DFT results

LuRbCs₂F₆ in Fm3̄m, #225 / r²SCAN / ratio of bulk to shear moduli (K/G): 2.57 / P-wave velocity VP: 3.23 km s⁻¹ / transverse sound velocity: 1.64 km s⁻¹ / Debye velocity: 1.83 km s⁻¹ / Debye temperature TD: 195 K / κ_min: 0.46 W/m-K
barium tungsten oxide in P2₁/m, #11 / r²SCAN / ratio of bulk to shear moduli (K/G): 1.50 / P-wave velocity VP: 3.93 km s⁻¹ / transverse sound velocity: 2.34 km s⁻¹ / Debye velocity: 2.59 km s⁻¹ / Debye temperature TD: 312 K / κ_min: 0.79 W/m-K
Yb(CH₃ON)₂(HCO₂)₃ in C2, #5 / r²SCAN / ratio of bulk to shear moduli (K/G): 2.44 / P-wave velocity VP: 4.74 km s⁻¹ / transverse sound velocity: 2.44 km s⁻¹ / Debye velocity: 2.74 km s⁻¹ / Debye temperature TD: 382 K / κ_min: 1.2 W/m-K
Au₂IrSc in P4/mmm, #123 / r²SCAN (remark: metallic, and in good metals electrons carry most of the heat) / ratio of bulk to shear moduli (K/G): 2.67 / P-wave velocity VP: 4.15 km s⁻¹ / transverse sound velocity: 2.08 km s⁻¹ / Debye velocity: 2.33 km s⁻¹ / Debye temperature TD: 272 K / κ_min: 0.71 W/m-K